DFT results

1. Zn<sub>4</sub>CdSe<sub>3</sub>Te<sub>2</sub> (space group R3m): Stillinger-Weber (force field) (remark: without LO-TO splitting) highest optical phonon frequency at Γ 320 cm^-1
2. NbMoS3Se (space group P3m1): r2SCAN+D3(BJ) (remark: without LO-TO splitting) highest optical phonon frequency at Γ 427 cm^-1
3. AgNaSe (space group Cmme): MACE-MPA-0 (machine-learned potential) (remark: doubtful: it relaxed to a cell whose proportions differ from the given one's by over 8%; without LO-TO splitting) highest optical phonon frequency at Γ 236 cm^-1
4. AgTiB (space group Cmcm): PET-OMAD-S (machine-learned potential) (remark: without LO-TO splitting) highest optical phonon frequency at Γ 838 cm^-1